DFT results

* hydrogen-terminated Si(001) 2×1 surface, band of the bend of SiH bonded to two Si (mixed with the bend of H bonded to two Si; the lower in wavenumber of 2 such; one mode per cell) at the reacting site after the step H* + H* → H2(g) (with both atoms from the first of two neighbouring top atoms that aren't dimerised (SiH-H and SiH-H); each site atom also has an outer H), 2.4 nm² cell: PBEsol (remark: not checked against measurements; the product may have lower forms; rough, from few k-points) absolute IR intensity A per cell (E ∥ surface, both directions summed) 240 km/mol
* α-cristobalite SiO2(101) surface with 4.9 single silanol groups per nm², band of the Si-O stretch of OH bonded to Si (mixed with the motion of the slab's own bonds; one mode per cell) at the reacting site after the step O-H* + GaMe3 → O-GaMe2* + CH4, 1.6 nm² cell: rev-vdW-DF2 (remark: not checked against measurements; the product may have lower forms) absolute IR intensity A per cell (E-field perpendicular to the surface) 49 km/mol